{"formula": "amorphous Si71Al29 oxynitride with 37% N", "xc": "HSE06 hybrid DFT", "remark": "a learned potential made the glass", "calculated bandgap with tail states [eV]": 4.795}
{"formula": "amorphous Co0.41Al0.2Fe0.15B0.24 alloy", "xc": "r2SCAN meta-GGA", "remark": "a learned potential made the glass", "phonon heat capacity Cv(500 K) in the harmonic approximation [J g⁻¹ K⁻¹]": 0.568, "phonon heat capacity Cv(600 K) in the harmonic approximation [J g⁻¹ K⁻¹]": 0.581}
{"formula": "amorphous Bi53Pb28Al19 oxide", "xc": "r2SCAN+rVV10", "remark": "a learned potential made the glass", "phonon heat capacity Cv(100 K) in the harmonic approximation [J g⁻¹ K⁻¹]": 0.136, "phonon heat capacity Cv(150 K) in the harmonic approximation [J g⁻¹ K⁻¹]": 0.178, "phonon heat capacity Cv(200 K) in the harmonic approximation [J g⁻¹ K⁻¹]": 0.209, "phonon heat capacity Cv(250 K) in the harmonic approximation [J g⁻¹ K⁻¹]": 0.231, "phonon heat capacity Cv(300 K) in the harmonic approximation [J g⁻¹ K⁻¹]": 0.246, "phonon heat capacity Cv(400 K) in the harmonic approximation [J g⁻¹ K⁻¹]": 0.266}
{"formula": "amorphous Zr63Ti24Al13", "xc": "r2SCAN meta-GGA", "remark": "a learned potential made the glass", "density [g cm⁻³]": 5.761, "mean coordination number (MCN)": 12.192, "bond length averaged over all bonds [Å]": 3.091, "per-atom formation energy [eV/atom]": -0.008}